DFT results

W2RuPd2Si4 (P3m1), fixed W2RuNi2Si4 cell by DFT-LDA -> density of states within about 0.2 eV of the Fermi energy 0.408 states/eV per atom
HfTiZr2O2 (P1) by PBEsol+DMFT -> largest persistent d-electron local moment in the paramagnet 0.079 μB, maximum instantaneous local moment of a d shell 1.513 μB, mass enhancement m*/m 1.073
Si2CGe (Cm), -0.75% biaxial strain in the (001) plane by r2SCAN meta-GGA -> longest Si–X distance (X = first-shell neighbor) 2.320 angstrom, out-of-plane strain normal to (001) 0.414 %
ZrCu8 (I4/mmm) by GGA-PBEsol -> average volume per atom 12.6 Å³/atom
Ag4In3Sn3 (P3m1) by GGA-PBEsol -> formation enthalpy -0.01 eV/atom
anticotunnite Li2O, ε_[001] = -0.75%, uniaxial by r2SCAN-L -> directionally averaged hole effective mass (harmonic mean) 1.611 m_0
WTi4C5 (R3m) by r2SCAN meta-GGA -> density of states within about 0.2 eV of the Fermi energy 0.090 states/eV per atom
thoreaulite (Ta2SnO6) by HSE06 hybrid DFT -> minimum distance from O to its nearest neighbors 1.865 angstrom, longest O–X distance (X = first-shell neighbor) 2.144 angstrom
Mg3Y3Au2Cu (P-62m), (11-20) in-plane biaxial strain of -2.4% by r2SCAN meta-GGA -> out-of-plane strain normal to (11-20) 2.671 %
PbHg2Se2Te (P3m1) by SCAN+rVV10 -> density of states within about 0.2 eV of the Fermi energy 0.236 states/eV per atom
MnF6 (R-3) by r2SCAN+D3(BJ) -> average volume per atom 12.0 Å³/atom
MgScAl6 (P4/mmm) by revTPSS -> density of states within about 0.2 eV of the Fermi energy 0.402 states/eV per atom
Mn2FePtPd2 (P4mm), ε_[110] = +1.5%, uniaxial by GGA-PBEsol (remark: not the ground state) -> average volume per atom 14.1 Å³/atom
Nb2MoAl (Fm-3m) by GGA-PBEsol (remark: without LO-TO splitting) -> highest-frequency Γ mode without LO–TO splitting 321 cm-1
Ti6TaAl5 (P2/m) by MACE-MPA-0 (machine-learned potential) -> formation enthalpy -0.33 eV/atom
Be2Cd3SSe4 (I-4m2), (001) in-plane biaxial strain of +1.5% by PET-OMat-S+D3(BJ) (machine-learned potential) -> elastic strain energy 2.060 meV per atom, mean in-plane normal stress in the tension-positive convention 0.959 GPa
NdCu2GeP (I4mm) by PET-OMat-S (machine-learned potential) -> average volume per atom 16.8 Å³/atom
BeNa2GeS4 (I-4), fixed BeAg2GeS4 cell by HSE06 hybrid DFT -> calculated electronic band gap 4.46 eV
Y5Mo2Se12 (C2/m) by r2SCAN meta-GGA -> formation enthalpy -1.51 eV/atom
W3Co4Ag (P3m1) by GGA-PBEsol -> formation enthalpy 0.34 eV/atom
Hg2Mg2SSe3 (P3m1) by PET-OMAD-S (machine-learned potential) -> bulk modulus B 49 GPa
La4AgPdSn8 (Cm) by MACE-MPA-0 (machine-learned potential) -> GH 30.04 GPa, modulus of elasticity (Hill average) 77.46 GPa, Poisson's ratio νH in the Hill approximation 0.289, longitudinal sound speed in the polycrystalline material 3.716 km s⁻¹, polycrystalline transverse sound velocity 2.023 km s⁻¹, θD from the mean sound velocity 221.8 K
ordered W0.5Mo0.5O3 (R3m) by HSE06 hybrid DFT -> formation enthalpy -2.01 eV/atom
BaVO3 (P21/m) by GGA-PBEsol -> density 4.705 g/cc, average nearest-neighbor distance 1.941 angstrom, lattice parameter along the a axis 6.051 angstrom, b 4.053 angstrom, c 7.408 angstrom, conventional unit-cell parameter β 113.4 °